Computed values

DFT-LDA gives monoclinic intermetallic Ni4CuAgAl6 (space group C2/m, #12) (fixed Ti4CuAgAl6 cell) a density of electronic states g(E) within roughly 0.4 eV on either side of the Fermi level of 0.465 states/eV per atom. r2SCAN meta-GGA gives ZnSeF (space group C2) (+0.8% biaxial strain in the (001) plane) a calculated energy gap of 1.8 eV. MACE-MPA-0 (machine-learned potential) predicts that tetragonal intermetallic TaNb2Pd3 (space group P4/mmm, #123) has a B_0 of 198 GPa. DFT (PBEsol) predicts that NbWGe (space group P-62m) (remark: without LO-TO splitting) has a highest Γ-point phonon frequency of 314 cm⁻¹. r²SCAN-L predicts that GeHf2C3 (space group P3m1) has an orientationally averaged effective hole mass (harmonic average) of 1.503 m₀. HSE06 hybrid DFT gives cubic intermetallic Rh7In (space group Fm-3m, #225) a formation energy per atom of -0.1 eV/atom. TM gives monoclinic gallium aluminum bismuth arsenide (Ga3AlBi3As) (space group Pm, #6) a calculated energy gap of 0.0 eV. r2SCAN meta-GGA gives tetragonal intermetallic BaCu2Bi2 (space group P4/nmm, #129) a lowest ω_opt(Γ) (< 0 if imaginary) of -27.81 cm⁻¹. PBEsol+D3 gives rhombohedral Al1 As1 In1 P1 (space group R3m, #160) a calculated smallest valence-to-conduction band gap at the same k-point of 1.127 eV. optB88-vdW predicts that triclinic Ge1 In4 O14 Si3 (space group P1, #1) (remark: doubtful: it includes the strain energy of another functional's geometry) has a formation energy per atom of -2.3 eV/atom. DFT (PBEsol) gives orthorhombic As5 Ga6 Sb1 (space group Pmm2, #25) a Debye temperature (elastic) of 313.4 K. r²SCAN+SOC predicts that tetragonal yttrium tantalum antimonide (YTaSb) (space group P4/nmm, #129) has a density of electronic states g(E) within roughly 0.2 eV on either side of the Fermi level of 0.497 states/eV per atom. DFT-LDA predicts that trigonal ordered ZnS0.5Te0.5 (space group P3m1, #156) (+3% axial strain in the [0001] direction) has an energy difference ΔE with respect to the unstrained lattice of 6.696 meV atom⁻¹ and a uniaxial stress (+ tensile, − compressive) of 3.097 GPa. PET-OMAD-S+D3(BJ) (machine-learned potential) gives triclinic Ag2 Hg2 P2 S1 Se7 (space group P1, #1) a formation energy per atom of -0.1 eV/atom. r2SCAN meta-GGA predicts that Lu2BiSbO8 (space group C2) has a formation energy per atom of -2.4 eV/atom. mBEEF predicts that tetragonal Ge1 La1 P1 Ru2 (space group I4mm, #107) ((001) plane strained biaxially by +1%) has an atomic volume of 18 Å³/atom.